Simulation summary

Compound & System & Method & Remark & Result \\
\hline
AlN & Sc on the Al site next to a H interstitial defect, net charge 0, electron spin 1/2, roughly Cs local symmetry & DD-PBE0 on HSE06 geometries & this charge is never the stable one & spin population summed over all Al atoms 0.06 electrons; spin population summed over all H atoms 0.52 electrons; spin population summed over all N atoms 0.39 electrons; spin population summed over all Sc atoms 0.02 electrons \\
alpha-Al$_{2}$O$_{3}$ & Pt on the Al site, defect charge 0, electron spin 1/2, point symmetry ~C1 & DFT-HSE06 & - & spin population summed over all Al atoms 0.00 electrons; spin population summed over all O atoms 0.38 electrons; spin population summed over all Pt atoms 0.62 electrons \\